First-principles data

At the RPBE//rev-vdW-DF2 level, NH2NH adsorbed on Mo(110) precovered with 1.7 PhEt per nm² (1.75 nm² cell, PhEt: ethylbenzene) (remark: the same calculation in rev-vdW-DF2 missed its lab check on clean surfaces; the search may have missed a lower arrangement of the layer) shows a formation energy (reference species: NH3(g), H2(g)) of 0.99 eV. According to rev-vdW-DF2, Al(CH3CH(CH2)CH3)(Me-amd) adsorbed on Al/Co-terminated CoAl(110) (Me-amd: N,N'-dimethylacetamidinate) (remark: this method missed its lab check) has an E_f (vs. Al(s), CH4(g), NH3(g), H2(g)) of 3.81 eV. At the RPBE//rev-vdW-DF2 level, atomic H adsorbed on Rh(111) precovered with 1.3 (Cp) per nm² (1.57 nm² cell) (remark: the same calculation in rev-vdW-DF2 missed its lab check on clean surfaces) shows a formation energy w.r.t. H2 gas of -0.37 eV. At the HSE level, one F atom replacing one O atom in amorphous In-Ga oxide (In:Ga atomic ratio 1:2) (arithmetic mean of 4 sites, each with 2 In and 1 Ga adjacent to the defect anion, EF at the CB edge, μ set by ½F2 and ½O2) (remark: a learned potential made the glass; not checked against measurements; some sites trap no further electrons) shows a formation energy of the defect in the +1 charge state of -0.48 eV. At the rev-vdW-DF2 level, CCHO on Ru(0001) (remark: this method missed its lab check) shows a formation energy E_f with respect to gaseous CH4, H2O and H2 of 2.30 eV. According to r²SCAN+rVV10//rev-vdW-DF2, MoO(NH3)Cl2 adsorbed on the Mo/N-terminated (001) surface of β-Mo2N (remark: the same calculation in rev-vdW-DF2 missed its lab check; some starts fell apart, so it may be short-lived) has a formation energy (reference states: Mo(s), HCl(g), NH3(g), H2O(g), H2(g)) of -5.62 eV. At the HISS level, a water molecule taken up intact or as two OH groups by amorphous InGaZnO4 formed by cooling at 3 kelvin per picosecond (at a site beside a void where it rests at charge 0 as two hydroxyls, with O bonded to In at 2.20 Å, In at 2.29 Å, In at 2.44 Å, and O bonded to Ga at 1.91 Å, Zn at 1.98 Å, Fermi level at the conduction band minimum, against water vapour) (remark: a learned potential made the glass; not checked against measurements, and a related check on crystals missed; without dispersion; one site in one model) shows a formation energy of the defect in the 0 charge state of -1.21 eV. At the HSE06 (relaxed in HSE06) level, one added water molecule (whole or as two hydroxyls) in amorphous In-Ga-Zn oxide (In:Ga:Zn = 1:2:1) (at a site beside a void where it rests at charge 0 as two hydroxyls, with O bonded to Ga at 1.92 Å, Ga at 2.03 Å, and O bonded to Ga at 1.92 Å, Ga at 2.03 Å, Fermi level at the conduction band minimum, against water vapour) (remark: a learned potential made the glass; not checked against measurements, and a related check on crystals missed; without dispersion; one site in one model; includes a lasting rearrangement of the glass) shows a formation energy of the defect in the 0 charge state of -0.91 eV.